DFT results

* Ti₂SrH₆ (space group No. 11): DFT-r2SCAN site magnetic moment (max.) 0.35 μ_B, magnetization 0.00 T, magnitude of the spin polarization at the Fermi level 0.00 %
* GaCuMn₂ (space group No. 139): DFT-r2SCAN site magnetic moment (max.) 3.72 μ_B, magnetization 0.00 T, magnitude of the spin polarization at the Fermi level 0.00 %, energy of the lowest non-ferromagnetic order relative to the ferromagnetic state -7 meV per magnetic atom
* SnMnCu₂O₄ (space group No. 12): r2SCAN+U site magnetic moment (max.) 4.24 μ_B, magnetization 0.00 T, energy of the lowest non-ferromagnetic order relative to the ferromagnetic state -5.5 meV per magnetic atom
* Mn₂C (space group No. 58): r2SCAN+rVV10 site magnetic moment (max.) 2.51 μ_B, magnetization 1.95 T, magnitude of the spin polarization at the Fermi level 13 %, energy of the lowest non-ferromagnetic order relative to the ferromagnetic state 86.9 meV per magnetic atom
* AlPtMn₂ (space group No. 139): DFT-r2SCAN site magnetic moment (max.) 3.73 μ_B, magnetization 0.00 T, magnitude of the spin polarization at the Fermi level 0.00 %, energy of the lowest non-ferromagnetic order relative to the ferromagnetic state -88 meV per magnetic atom
* Ti3Mn5Al (space group C2/m): DFT-r2SCAN site magnetic moment (max.) 2.78 μ_B, magnetization 0.26 T, magnitude of the spin polarization at the Fermi level 4 %
* iron telluride (space group No. 119): r2SCAN+rVV10 (remark: the magnetic order is undecided) site magnetic moment (max.) 3.24 μ_B, magnetization 0.00 T [expt.: FeTe (P4/nmm): ordered moment 2.3 μB (for Fe, approximate)]
* Al₃CoFe (space group No. 12): DFT-r2SCAN site magnetic moment (max.) 0.58 μ_B, magnetization 0.03 T, magnitude of the spin polarization at the Fermi level 28 %, energy of the lowest non-ferromagnetic order relative to the ferromagnetic state -77.9 meV per magnetic atom
* W2MoO7 (space group P1): DFT-r2SCAN site magnetic moment (max.) 0.53 μ_B, magnetization 0.00 T, magnitude of the spin polarization at the Fermi level 0.00 %
* ReTaBaNaO₆ (space group No. 129): DFT-HSE06 site magnetic moment (max.) 1.32 μ_B, magnetization 0.00 T, energy of the lowest non-ferromagnetic order relative to the ferromagnetic state -133 meV per magnetic atom
* ScCu₂O₄ (space group No. 88): DFT-r2SCAN site magnetic moment (max.) 0.56 μ_B, magnetization 0.00 T
* TaCuSr₂O₆ (space group No. 148): PBE0 site magnetic moment (max.) 1.16 μ_B, magnetization 0.00 T, energy of the lowest non-ferromagnetic order relative to the ferromagnetic state -50 meV per magnetic atom